Simulation summary

- MgZnF4 (I41md): DFT-PBE (remark: doubtful: it includes the strain energy of another functional's geometry) alloy formation enthalpy from the P42/mnm parent compounds ZnF2 and MgF2 2.185 meV per atom